First-principles data

## AlSiS in R-3m, #166
r2SCAN+rVV10 results
density: 2.26 g/cm³
energy above competing phases: 24 meV/atom
cohesive energy: 4.56 eV/atom

## 3C-SiC
r2SCAN+rVV10 results
density: 3.23 g/cm³
energy above competing phases: -324 meV/atom
cohesive energy: 6.59 eV/atom
experimental value: density = 3.2 g/cm³ (3C, 300 K), cohesive energy = 6.15 eV per atom (zincblende)

## Zr2NiGe in P21/m, #11
r2SCAN results
density: 7.27 g/cm³
energy above competing phases: 44 meV/atom
cohesive energy: 5.68 eV/atom
states at Fermi level: 0.79 per eV per atom

## CdSiP2 in P-4m2, #115
r2SCAN+rVV10 results
density: 3.99 g/cm³
energy above competing phases: 103 meV/atom
cohesive energy: 3.49 eV/atom
experimental value: CdSiP2 (chalcopyrite, I-42d): density = 4 g/cm³